We ran DFT (r2SCAN) on a Ga atom (bonded to 4 O; 3.97 Å from the defect) at interstitial H (charge -1; as H on metal; nearest metals Ga at 1.6 Å, In at 2.5 Å, Zn at 3.3 Å, Zn at 3.3 Å and In at 3.3 Å) in amorphous phase of In-Ga-Zn-O with 2:2:1 cation stoichiometry (remark: not checked against measurements; a learned potential made the glass; usually not the lowest form at this charge; without the cell's charged background, about 0.2 eV higher per unit of positive charge; with the core hole its sign may differ) and found that its Ga 1s XPS binding energy shift (initial-state approximation) referenced to the mean of all Ga sites in the defect-free film is -0.23 eV and its Ga 1s BE shift (initial state only, same atom, defective minus pristine) is -0.08 eV.
We ran DFT (r2SCAN) on a Ga atom (bonded to 4 O; 2.25 Å from the defect) at interstitial H (charge -1; as a hydroxyl; nearest metals Ga at 2.2 Å, Ga at 2.5 Å, Ga at 2.7 Å, Zn at 2.8 Å and In at 3.0 Å) in amorphous InGaZnO4 (remark: not checked against measurements; a learned potential made the glass; metals trap two of the electrons, and in HSE06 such forms are almost never as stable as charge +1; includes a lasting rearrangement of the glass; without the cell's charged background, about 0.2 eV higher per unit of positive charge; with the core hole its sign may differ) and found that its Ga 1s XPS binding energy shift (initial-state approximation) referenced to the mean of all Ga sites in the defect-free film is -0.27 eV and its Ga 1s BE shift (initial state only, same atom, defective minus pristine) is -0.48 eV.
We ran DFT (r2SCAN) on a Ga atom (bonded to 5 O; 3.89 Å from the defect) at an O vacancy holding one H (charge -1; as H on metal; the missing O was bonded to 3 Ga; nearest metals Ga at 1.9 Å, Ga at 1.9 Å, Ga at 2.3 Å, Zn at 3.2 Å and Ga at 3.3 Å) in amorphous Ga-Zn oxide (Ga:Zn = 2:1) (remark: not checked against measurements; a learned potential made the glass; metals trap two of the electrons, and in HSE06 such forms are almost never as stable as charge +1; without the cell's charged background, about 0.2 eV higher per unit of positive charge; with the core hole its sign may differ) and found that its Ga 1s XPS binding energy shift (initial-state approximation) referenced to the mean of all Ga sites in the defect-free film is 0.24 eV and its Ga 1s BE shift (initial state only, same atom, defective minus pristine) is 0.29 eV.
We ran DFT (r2SCAN) on a Ga atom (neighbours O at 1.88, 1.89, 1.92 and 2.00 Å; H at 1.70 Å; nearest metal Zn at 3.02 Å; 1.7 Å from the defect) at an O vacancy holding one H (charge -1; as H on metal; the missing O was bonded to 2 In and 2 Ga; nearest metals In at 2.0 Å, In at 2.3 Å, Ga at 2.3 Å, Ga at 2.3 Å and In at 2.9 Å) in amorphous phase of In-Ga-Zn-O with 3:2:1 cation stoichiometry (remark: not checked against measurements; a learned potential made the glass; it may ionize in a larger cell; metals trap two of the electrons, and in HSE06 such forms are almost never as stable as charge +1; without the cell's charged background, about 0.2 eV higher per unit of positive charge; with the core hole its sign may differ) and found that its Ga 1s XPS binding energy shift (initial-state approximation) referenced to the mean of all Ga sites in the defect-free film is 0.59 eV and its Ga 1s BE shift (initial state only, same atom, defective minus pristine) is 0.14 eV.
We ran DFT (r2SCAN) on a Ga atom (bonded to 4 O; 3.28 Å from the defect) at an O vacancy holding one H (charge +1; as H on metal; the missing O was bonded to 3 In and 1 Zn; nearest metals Zn at 1.8 Å, In at 2.2 Å, In at 2.4 Å, In at 2.6 Å and In at 3.2 Å) in amorphous phase of In-Ga-Zn-O with 2:1:2 cation stoichiometry (remark: not checked against measurements; a learned potential made the glass; without the cell's charged background, about 0.2 eV higher per unit of positive charge; with the core hole its sign may differ) and found that its Ga 1s XPS binding energy shift (initial-state approximation) referenced to the mean of all Ga sites in the defect-free film is -0.21 eV and its Ga 1s BE shift (initial state only, same atom, defective minus pristine) is -0.21 eV.
When a Ga atom (bonded to 4 O; 3.33 Å from the defect) at an O vacancy holding one H (charge -1; as H on metal; the missing O was bonded to 2 In and 2 Zn; nearest metals Zn at 2.0 Å, In at 2.3 Å, In at 2.4 Å, Ga at 2.5 Å and Zn at 2.6 Å) in amorphous In-Ga-Zn oxide (In:Ga:Zn = 3:1:1) is calculated with DFT (r2SCAN) (remark: not checked against measurements; a learned potential made the glass; it may ionize in a larger cell; metals trap two of the electrons, and in HSE06 such forms are almost never as stable as charge +1; without the cell's charged background, about 0.2 eV higher per unit of positive charge; with the core hole its sign may differ), the Ga 1s XPS binding energy shift (initial-state approximation) referenced to the mean of all Ga sites in the defect-free film is -0.14 eV and the Ga 1s BE shift (initial state only, same atom, defective minus pristine) is -0.14 eV.
When a Ga atom (bonded to 4 O; 3.59 Å from the defect) at an O vacancy holding two H (charge 0; as two H on metals; the missing O was bonded to 3 Ga; nearest metals Ga at 2.0 Å, Ga at 2.0 Å, Ga at 2.5 Å, Ga at 3.2 Å and Ga at 3.6 Å) in amorphous InGaO_x (In/Ga = 1/5) is calculated with DFT (r2SCAN) (remark: not checked against measurements; a learned potential made the glass; with the core hole its sign may differ), the Ga 1s XPS binding energy shift (initial-state approximation) referenced to the mean of all Ga sites in the defect-free film is -0.21 eV and the Ga 1s BE shift (initial state only, same atom, defective minus pristine) is -0.14 eV.
When a Ga atom (bonded to 4 O; 2.67 Å from the defect) at an O vacancy holding two H (charge +2; as one H on metal and a hydroxyl; the missing O was bonded to 2 In and 1 Ga; nearest metals Ga at 1.9 Å, In at 2.1 Å, In at 2.2 Å, Ga at 3.2 Å and Ga at 3.2 Å) in amorphous phase of In-Ga-Zn-O with 1:3:2 cation stoichiometry is calculated with DFT (r2SCAN) (remark: not checked against measurements; a learned potential made the glass; without the cell's charged background, about 0.2 eV higher per unit of positive charge; with the core hole its sign may differ), the Ga 1s XPS binding energy shift (initial-state approximation) referenced to the mean of all Ga sites in the defect-free film is 0.21 eV and the Ga 1s BE shift (initial state only, same atom, defective minus pristine) is 0.20 eV.
We ran DFT (r2SCAN) on a Ga atom (bonded to 4 O; 3.69 Å from the defect) at an O vacancy holding one H (charge +1; as H on metal; the missing O was bonded to 1 In, 1 Ga and 1 Zn; nearest metals Ga at 1.7 Å, Zn at 1.9 Å, In at 2.9 Å, Zn at 3.5 Å and Ga at 3.5 Å) in amorphous phase of In-Ga-Zn-O with 1:2:1 cation stoichiometry (remark: not checked against measurements; a learned potential made the glass; includes a lasting rearrangement of the glass; without the cell's charged background, about 0.2 eV higher per unit of positive charge; with the core hole its sign may differ) and found that its Ga 1s XPS binding energy shift (initial-state approximation) referenced to the mean of all Ga sites in the defect-free film is -0.02 eV and its Ga 1s BE shift (initial state only, same atom, defective minus pristine) is -0.07 eV.
When a Ga atom (bonded to 5 O; 4.00 Å from the defect) at interstitial H (charge -1; as a hydroxyl; nearest metals Ga at 2.5 Å, In at 2.7 Å, Ga at 2.8 Å, In at 3.1 Å and Ga at 3.3 Å) in amorphous In-Ga oxide (In:Ga = 1:1) is calculated with DFT (r2SCAN) (remark: not checked against measurements; a learned potential made the glass; it may ionize in a larger cell; metals trap two of the electrons, and in HSE06 such forms are almost never as stable as charge +1; includes a lasting rearrangement of the glass; without the cell's charged background, about 0.2 eV higher per unit of positive charge; with the core hole its sign may differ), the Ga 1s XPS binding energy shift (initial-state approximation) referenced to the mean of all Ga sites in the defect-free film is -0.20 eV and the Ga 1s BE shift (initial state only, same atom, defective minus pristine) is -0.04 eV.
We ran DFT (r2SCAN) on a Ga atom (bonded to 4 O; 3.52 Å from the defect) at an O vacancy holding two H (charge +2; as one H on metal and a hydroxyl; the missing O was bonded to 1 In and 3 Zn; nearest metals Zn at 1.9 Å, Zn at 2.0 Å, Zn at 2.4 Å, In at 2.6 Å and Ga at 3.1 Å) in amorphous In-Ga-Zn oxide (In:Ga:Zn = 1:1:4) (remark: not checked against measurements; a learned potential made the glass; without the cell's charged background, about 0.2 eV higher per unit of positive charge; with the core hole its sign may differ) and found that its Ga 1s XPS binding energy shift (initial-state approximation) referenced to the mean of all Ga sites in the defect-free film is -0.44 eV and its Ga 1s BE shift (initial state only, same atom, defective minus pristine) is -0.18 eV.
We ran DFT (r2SCAN) on a Ga atom (bonded to 5 O; 3.14 Å from the defect) at interstitial H (charge -1; as H on metal; nearest metals Ga at 1.5 Å, Ga at 2.7 Å, Ga at 2.9 Å, Ga at 3.1 Å and Ga at 3.4 Å) in amorphous Ga2O3 (remark: not checked against measurements; a learned potential made the glass; usually not the lowest form at this charge; without the cell's charged background, about 0.2 eV higher per unit of positive charge; with the core hole its sign may differ) and found that its Ga 1s XPS binding energy shift (initial-state approximation) referenced to the mean of all Ga sites in the defect-free film is -0.18 eV and its Ga 1s BE shift (initial state only, same atom, defective minus pristine) is -0.01 eV.
When a Ga atom (bonded to 4 O; to 5 O without the defect; 2.31 Å from the defect) at an O vacancy (charge +2; the missing O was bonded to 2 In, 1 Ga and 1 Zn; nearest metals Zn at 2.0 Å, In at 2.2 Å, Ga at 2.3 Å, In at 2.6 Å and Zn at 3.1 Å) in amorphous In-Ga-Zn oxide (In:Ga:Zn = 4:2:3) is calculated with DFT (r2SCAN) (remark: not checked against measurements; a learned potential made the glass; without the cell's charged background, about 0.2 eV higher per unit of positive charge; with the core hole its sign may differ), the Ga 1s XPS binding energy shift (initial-state approximation) referenced to the mean of all Ga sites in the defect-free film is 0.13 eV and the Ga 1s BE shift (initial state only, same atom, defective minus pristine) is -0.01 eV.
We ran DFT (r2SCAN) on a Ga atom (bonded to 4 O; 3.61 Å from the defect) at an O vacancy (charge 0; the missing O was bonded to 1 Ga and 3 Zn; nearest metals Ga at 1.6 Å, Zn at 1.8 Å, Zn at 2.5 Å, Zn at 2.7 Å and Ga at 3.6 Å) in amorphous GaZnO_x (Ga/Zn = 1/1) (remark: not checked against measurements; a learned potential made the glass; with the core hole its sign may differ) and found that its Ga 1s XPS binding energy shift (initial-state approximation) referenced to the mean of all Ga sites in the defect-free film is 0.09 eV and its Ga 1s BE shift (initial state only, same atom, defective minus pristine) is 0.09 eV.
We ran DFT (r2SCAN) on a Ga atom (bonded to 5 O; 2.44 Å from the defect) at interstitial H (charge -1; as a hydroxyl; nearest metals Ga at 2.4 Å, Ga at 2.4 Å, Ga at 2.5 Å, In at 2.7 Å and In at 2.9 Å) in amorphous phase of In-Ga-Zn-O with 1:4:1 cation stoichiometry (remark: not checked against measurements; a learned potential made the glass; metals trap two of the electrons, and in HSE06 such forms are almost never as stable as charge +1; includes a lasting rearrangement of the glass; without the cell's charged background, about 0.2 eV higher per unit of positive charge; with the core hole its sign may differ) and found that its Ga 1s XPS binding energy shift (initial-state approximation) referenced to the mean of all Ga sites in the defect-free film is 0.01 eV and its Ga 1s BE shift (initial state only, same atom, defective minus pristine) is -0.22 eV.
When a Ga atom (bonded to 4 O; 3.65 Å from the defect) at an O vacancy (charge +2; the missing O was bonded to 1 Ga and 3 Zn; nearest metals Zn at 2.2 Å, Ga at 2.5 Å, Zn at 2.6 Å, Zn at 2.7 Å and Zn at 3.4 Å) in amorphous phase of In-Ga-Zn-O with 1:3:6 cation stoichiometry is calculated with DFT (r2SCAN) (remark: not checked against measurements; a learned potential made the glass; without the cell's charged background, about 0.2 eV higher per unit of positive charge; with the core hole its sign may differ), the Ga 1s XPS binding energy shift (initial-state approximation) referenced to the mean of all Ga sites in the defect-free film is 0.05 eV and the Ga 1s BE shift (initial state only, same atom, defective minus pristine) is -0.11 eV.
We ran DFT (r2SCAN) on a Ga atom (bonded to 4 O; 3.91 Å from the defect) at interstitial H (charge -1; as H on metal; nearest metals In at 1.9 Å, In at 1.9 Å, Ga at 2.7 Å, Ga at 2.8 Å and Ga at 3.3 Å) in amorphous InGaO_x (In/Ga = 1/2) (remark: not checked against measurements; a learned potential made the glass; usually not the lowest form at this charge; without the cell's charged background, about 0.2 eV higher per unit of positive charge; with the core hole its sign may differ) and found that its Ga 1s XPS binding energy shift (initial-state approximation) referenced to the mean of all Ga sites in the defect-free film is 0.11 eV and its Ga 1s BE shift (initial state only, same atom, defective minus pristine) is -0.15 eV.
When a Ga atom (neighbours O at 1.83, 1.88 and 1.88 Å; H at 1.58 Å; nearest metal Zn at 2.89 Å; 1.58 Å from the defect) at an O vacancy holding one H (charge +1; as H on metal; the missing O was bonded to 1 In, 2 Ga and 1 Zn; nearest metals Ga at 1.8 Å, Zn at 2.0 Å, Ga at 2.3 Å, In at 2.6 Å and In at 3.3 Å) in amorphous phase of In-Ga-Zn-O with 2:1:3 cation stoichiometry is calculated with DFT (r2SCAN) (remark: not checked against measurements; a learned potential made the glass; without the cell's charged background, about 0.2 eV higher per unit of positive charge; with the core hole its sign may differ), the Ga 1s XPS binding energy shift (initial-state approximation) referenced to the mean of all Ga sites in the defect-free film is 0.26 eV and the Ga 1s BE shift (initial state only, same atom, defective minus pristine) is 0.11 eV.
We ran DFT (r2SCAN) on a Ga atom (neighbours O at 1.84, 1.84, 1.87 and 1.87 Å; nearest metal Zn at 2.86 Å; 3.72 Å from the defect) at interstitial H (charge +1; as a hydroxyl; nearest metals Zn at 2.3 Å, Zn at 2.3 Å, Zn at 2.5 Å, In at 2.6 Å and In at 2.7 Å) in amorphous phase of In-Ga-Zn-O with 3:1:2 cation stoichiometry (remark: not checked against measurements; a learned potential made the glass; without the cell's charged background, about 0.2 eV higher per unit of positive charge; with the core hole its sign may differ) and found that its Ga 1s XPS binding energy shift (initial-state approximation) referenced to the mean of all Ga sites in the defect-free film is 0.00 eV and its Ga 1s BE shift (initial state only, same atom, defective minus pristine) is 0.36 eV.
When a Ga atom (bonded to 4 O; 3.72 Å from the defect) at interstitial H (charge -1; as H on metal; nearest metals Ga at 1.6 Å, Zn at 1.7 Å, Ga at 2.5 Å, Ga at 3.0 Å and In at 3.0 Å) in amorphous phase of In-Ga-Zn-O with 2:3:1 cation stoichiometry is calculated with DFT (r2SCAN) (remark: not checked against measurements; a learned potential made the glass; usually not the lowest form at this charge; includes a lasting rearrangement of the glass; without the cell's charged background, about 0.2 eV higher per unit of positive charge; with the core hole its sign may differ), the Ga 1s XPS binding energy shift (initial-state approximation) referenced to the mean of all Ga sites in the defect-free film is 0.17 eV and the Ga 1s BE shift (initial state only, same atom, defective minus pristine) is -0.09 eV.